Al3 N2 O6 Sc3 (C2/m), Vac_Sc× center (6-fold site), 28-atom cell by RS-DDH => theoretical occupied-unoccupied gap 1.589 eV, net magnetic moment of the simulation cell (spin only) 1 μ_B, maximum spin magnetic moment on a single atom 0.679 μ_B
Ca2SnO4 (Pbam), Ag substituting for Ca, 1 in 8 by Hartree-Fock => theoretical occupied-unoccupied gap 12.26 eV
β-KP2SbSe6 (P21), Sr substituting for K, 1 in 4 by PBE0 => theoretical occupied-unoccupied gap 1.558 eV, net magnetic moment of the simulation cell (spin only) 1 μ_B, maximum spin magnetic moment on a single atom 0.342 μ_B
Mo2 Se2 Te4 W1 (P-6m2), Sb_W center, 1 in 4 by DD-r²SCANH => theoretical occupied-unoccupied gap 0.000 eV
As3 B2 In2 P1 (Cm), Vac_B× center (site 1 of 2), 32-atom cell by r2SCAN => theoretical occupied-unoccupied gap 0.000 eV
Na2NiPbO4 (P2/m), F substituting for O (next to 3 Na, 2 Ni and 1 Pb), 12.5% F by HSEsol => theoretical occupied-unoccupied gap 0.000 eV, net magnetic moment of the simulation cell (spin only) 4.924 μ_B, maximum spin magnetic moment on a single atom 1.703 μ_B
As1 In3 P1 Sb1 (P-4m2), Vac_In× center (next to 2 As and 2 P), 24-atom cell by vdW-DF3-opt2 => theoretical occupied-unoccupied gap 0.000 eV
K3 O8 V1 (I-42m), Ta_V center, 1 in 4 by DD-PBE0 => theoretical occupied-unoccupied gap 5.118 eV
Cd4 Mg2 S5 Se1 (Cm), Mg_i× center, 36-atom cell by DD-r²SCANH => theoretical occupied-unoccupied gap 0.964 eV, maximum spin magnetic moment on a single atom 0.000 μ_B
In3 Te8 Y3 Zr1 (R-3m) by HSE06 => theoretical occupied-unoccupied gap 0.018 eV
As1 Bi1 O5 Sr1 (P-1), Cl_O center (site 5 of 5), 1 in 30 by HSE06 => theoretical occupied-unoccupied gap 1.953 eV, net magnetic moment of the simulation cell (spin only) 1 μ_B, maximum spin magnetic moment on a single atom 0.159 μ_B
Al1 As5 Ga6 Sb2 (P1), Te_Sb center (next to 3 Al and 1 Ga), 1 in 6 by MS-PBEl => theoretical occupied-unoccupied gap 0.000 eV
AgIn3Sb2Te2 (P-4m2), Bi substituting for Te, 25% Bi by HSE06 => theoretical occupied-unoccupied gap 0.000 eV
1T-platinum(IV) sulfide, Be_Pt center, 1 in 9 by rev-vdW-DF2 => theoretical occupied-unoccupied gap 0.000 eV
C1 Se3 Ta3, Vac_C× center in a sheet, 28-atom cell by r2SCAN => theoretical occupied-unoccupied gap 0.000 eV
zinc-blende HgSe (F-43m), Sc substituting for Hg, 1 in 16 by PBEsol => theoretical occupied-unoccupied gap 0.000 eV